First-principles data

With DFT-LDA, we obtain for ordered InTe0.5Se0.25S0.25 (space group #160) a theoretical E_gap (HOMO-LUMO) of 0.096 eV. With rev-vdW-DF2, we obtain for selenium-site arsenic (AsSe) (site 1 of 3) in MoSSe (space group #156) (16.7% As substitution) a theoretical E_gap (HOMO-LUMO) of 0.000 eV. With DFT (PBEsol), we obtain for Cd5ZnSe4Te2 (space group #156) a theoretical E_gap (HOMO-LUMO) of 0.000 eV. Calculations on calcium vanadium oxide (CaV2O5) (space group #11) with r2SCAN meta-GGA yield a theoretical E_gap (HOMO-LUMO) of 1.161 eV. With DD-r²SCANH, we obtain for strontium copper fluoride (Sr2CuF6) (space group #64) a theoretical E_gap (HOMO-LUMO) of 10.35 eV and a maximum spin magnetic moment on a single atom of 0.882 μ_B. Calculations on a neutral phosphorus vacancy (VP) (site 3 of 4) in ordered AlP0.8Sb0.2 (space group #8) (30-atom host supercell) with HSE06 hybrid DFT yield a theoretical E_gap (HOMO-LUMO) of 0.000 eV. With DD-RSH-CAM, we obtain for a neutral magnesium vacancy (VMg) (site 2 of 2) in ordered Mg0.5Zn0.5O (space group #113) (32-atom host supercell) a theoretical E_gap (HOMO-LUMO) of 2.843 eV, a net spin magnetization integrated over the cell of 2 μ_B and a maximum spin magnetic moment on a single atom of 0.488 μ_B. Calculations on selenium-site arsenic (AsSe) (site 4 of 5) in ordered HfS0.5Se1.25Te0.25 (space group #6) (1 out of 20) with HSE06+D3(BJ) yield a theoretical E_gap (HOMO-LUMO) of 0.000 eV and a theoretical maximum gap around the Fermi energy of 0.359 eV. With DFT-LDA, we obtain for cubic magnesium germanide a theoretical E_gap (HOMO-LUMO) of 0.117 eV and a theoretical maximum gap around the Fermi energy of 0.291 eV. In the lab, it shows a band gap of 0.55 eV (cubic). Calculations on LaAsS (space group #62) with HSE06 hybrid DFT yield a theoretical E_gap (HOMO-LUMO) of 0.026 eV. With HSE06 hybrid DFT, we obtain for nitrogen-site germanium (GeN) (site 3 of 4) in In3N2P (space group #1) (1 out of 8) (remark: doubtful: the moment doesn't fit the electron count, so bands are partly filled on this k-mesh) a theoretical E_gap (HOMO-LUMO) of 0.000 eV, a net spin magnetization integrated over the cell of 0.500 μ_B and a maximum spin magnetic moment on a single atom of 0.191 μ_B. Calculations on a neutral hydrogen vacancy (VH) in HC2N3 (space group #36) (48-atom host supercell) with DSH yield a theoretical E_gap (HOMO-LUMO) of 3.549 eV, a net spin magnetization integrated over the cell of 1 μ_B and a maximum spin magnetic moment on a single atom of 0.537 μ_B. Calculations on a neutral indium vacancy (VIn) (site 2 of 5) in In5AlAs3Sb3 (space group #6) (24-atom host supercell) with SCAN yield a theoretical E_gap (HOMO-LUMO) of 0.000 eV. Calculations on tellurium-site antimony (SbTe) (next to 4 Hg) in mercury zinc telluride (Hg2ZnTe3) (space group #119) (1 out of 15) with DFT-LDA yield a theoretical E_gap (HOMO-LUMO) of 0.000 eV. Calculations on selenium-site bismuth (BiSe) (site 1 of 4) in TiSn2S2Se4 (space group #8) (1 out of 12) with HSE06+D3(BJ) yield a theoretical E_gap (HOMO-LUMO) of 0.000 eV. With HSE06 hybrid DFT, we obtain for a neutral Cu-on-B antisite (site 2 of 4) in Li6CuB4O10 (space group P1) (42-atom cell) a theoretical E_gap (HOMO-LUMO) of 2.570 eV, a net spin magnetization integrated over the cell of 2 μ_B and a maximum spin magnetic moment on a single atom of 0.754 μ_B.